We ran r2SCAN+SOC on a (100) slab of PtPb2 (I4/mcm, tetragonal) (10.5 Å thick layer) and found that its surface energy is 0.26 J/m².